DFT results

At the r2SCAN level, an In atom (bonded to 5 O and 1 H; to 6 O without the defect; 2.22 Å from the defect) at an O vacancy holding two H (charge +2; as one H on metal and a hydroxyl; the missing O was bonded to 3 In and 1 Ga; nearest metals In at 2.1 Å, In at 2.2 Å, Ga at 2.3 Å, In at 2.4 Å and Ga at 3.4 Å) in non-crystalline InGaZnO4 (remark: such values missed their lab check, which had only other elements; a learned potential made the glass) shows a quadrupole coupling C_Q of ¹¹⁵In of 171 MHz and a field-gradient asymmetry η of 0.63.

At the r2SCAN level, an In atom (bonded to 6 O; 2.87 Å from the defect) at interstitial H (charge +1; as a hydroxyl; nearest metals Ga at 2.4 Å, Zn at 2.6 Å, In at 2.7 Å, Ga at 2.8 Å and In at 2.9 Å) in a-InGaZnO (In:Ga:Zn = 2:2:1) (remark: such values missed their lab check, which had only other elements; a learned potential made the glass) shows a quadrupole coupling C_Q of ¹¹⁵In of -154 MHz and a field-gradient asymmetry η of 0.37.